| Compound | Symmetry | System | Theory | Remark | Result | experimental value |
|---|---|---|---|---|---|---|
| Sr2ZrHfO6 | P21/c | - | DFT-HSE06 | - | computed bandgap energy 5.51 eV | - |
| MoInO4 | Cmmm | - | DFT (LDA) | - | largest atomic spin magnetic moment 0.789 Bohr magnetons | - |
| CaCuO2 | Pmmn | - | DFT-PBEsol | - | D(E) averaged from about 0.2 eV below to about 0.2 eV above EF 0.325 states/eV per atom; spin polarization near EF -97.81 %; largest atomic spin magnetic moment 0.567 Bohr magnetons | CaCuO2 (P4/mmm): ordered moment = 0.51 μB (for Cu) |
| LaMgGeI | R-3m | - | HSE06+D3(BJ) | - | computed direct band gap 1.518 eV | - |
| Sc2Ir3PdSi4 | P-4m2 | - | DFT-HSE06 | - | enthalpy of formation -1.06 eV/atom | - |
| Ca2CdPBi | Cmc21 | - | SOGGA | doubtful: the gap is so narrow that the bands may be crossed or inverted | computed bandgap energy 0.10 eV | - |
| MoRh | P4/mmm | biaxially strained by -1.6% in the (001) plane | LAK | - | computed bandgap energy 0.00 eV | unstrained MoRh (phase not stated): band gap = 0 eV (a metal, no gap) |
| Sc2CuC2 | C2/m | -2% uniaxial strain along [001] | DFT-r2SCAN | - | D(E) averaged from about 0.2 eV below to about 0.2 eV above EF 0.337 states/eV per atom; strain energy per atom 1.619 meV per atom; uniaxial normal stress (compression negative) -1.717 GPa | - |
| Au4CuBi4 | I-42m | at 6 GPa | DFT-PBEsol | - | computed bandgap energy 0.00 eV | - |
| Pd2CuSn | Fm-3m | - | SevenNet-l3i5 (machine-learned potential) | - | volume 15.9 Å³/atom | - |
| ordered In0.4Al0.6P | R3m | - | GFN1-xTB (tight binding) | - | incompressibility 69 GPa | - |
| C6HF5O | Cc | -3% [100] uniaxial strain, lateral dimensions fixed | HSE06+D3(BJ) | - | computed direct band gap 4.354 eV; strain energy per atom 0.598 meV per atom; uniaxial normal stress (compression negative) -0.620 GPa | - |
| Pb3CdSSe3 | Imm2 | - | DFT-PBEsol | - | hole conductivity effective mass (directional harmonic mean) 0.227 m_0 | - |
| Nb2WAl12 | Cm | - | DFT-r2SCAN | - | volume 16.5 Å³/atom | - |
| Ni5GaP | P4/mmm | - | DFT-PBEsol | - | enthalpy of formation -0.50 eV/atom | - |
| CrPt5 | P4/mmm | biaxially strained by -0.5% in the (001) plane | PET-OMat-S (machine-learned potential) | - | strain energy per atom 0.604 meV per atom; mean in-plane normal stress in the tension-positive convention -1.314 GPa | - |
| LiMnAu2 | Fm-3m | ↑↑↓↓ spin order | DFT (LDA) | - | magnetic moment 0.00 μ_B/atom | - |
| Cs2LiNF6 | Fm-3m | - | PET-OMat-S (machine-learned potential) | - | volume 15.7 Å³/atom | - |
| Ta3Os | Pm-3n | +1.5% [110] uniaxial strain, lateral dimensions fixed | DFT-HSE06 | - | computed bandgap energy 0.00 eV | - |
| BaPbTe2 | P4/mmm | - | DFT (LDA) | - | incompressibility 40 GPa | - |
| La2TbAg | Imm2 | - | DFT-PBEsol | not the ground state | volume 28.6 Å³/atom | - |
| K2CaCl4 | I4/mmm | - | PET-MAD-S 1.6+D3(BJ) (machine-learned potential) | without LO-TO splitting | ω_max(Γ) 331 cm⁻¹ | - |
| Ta2CuCo3Ni2 | Cmmm | - | DFT-r2SCAN | - | incompressibility 245 GPa | - |
| Ca2NiPdO6 | R-3 | R-3 order with 0% unlike pairs | DFT-r2SCAN | - | volume 11.9 Å³/atom | - |